Simulation summary

amorphous oxide of Ga and Zn in the atomic ratio 5:1, O atom (bonded to 3 Ga; 2.62 Å from the defect) at interstitial H (charge +1; as a hydroxyl; nearest metals Ga at 2.4 Å, Ga at 2.4 Å, Ga at 2.6 Å, Zn at 2.7 Å and Zn at 3.1 Å) by LAK on r²SCAN geometries (remark: such values missed their lab check; a learned potential made the glass; the sign means little, as η is near 1) -> quadrupole coupling C_Q of ¹⁷O 4.51 MHz
amorphous mixed oxide of indium, gallium and zinc in the atomic proportions 2:3:1, O atom (bonded to 1 In, 2 Ga and 1 Zn; 2.75 Å from the defect) at an O vacancy holding one H (charge -1; as H on metal; the missing O was bonded to 2 In, 1 Ga and 1 Zn; nearest metals In at 2.1 Å, Zn at 2.1 Å, Ga at 2.3 Å, In at 2.9 Å and Ga at 3.4 Å) by r2SCAN (remark: such values missed their lab check; a learned potential made the glass; it may ionize in a larger cell; metals trap two of the electrons, and in HSE06 such forms are almost never as stable as charge +1) -> quadrupole coupling C_Q of ¹⁷O 1.45 MHz, field-gradient asymmetry η 0.17
amorphous mixed oxide of indium, gallium and zinc in the atomic proportions 1:4:1, O atom (bonded to 1 In, 1 Ga and 1 Zn; 3.39 Å from the defect) at interstitial H (charge -1; as a hydroxyl; nearest metals Ga at 2.4 Å, In at 2.4 Å, Ga at 2.5 Å, Zn at 2.6 Å and Ga at 2.7 Å) by r2SCAN (remark: such values missed their lab check; a learned potential made the glass; metals trap two of the electrons, and in HSE06 such forms are almost never as stable as charge +1) -> quadrupole coupling C_Q of ¹⁷O 4.74 MHz, field-gradient asymmetry η 0.42